Calculated properties

According to DFT (PBE), ordered Sn$_{0.5}$Si$_{0.5}$O$_{2}$ (space group Cmmm, no. 65) (+0.5% (010) biaxial strain) has a calculated minimum direct energy gap of 1.987 eV.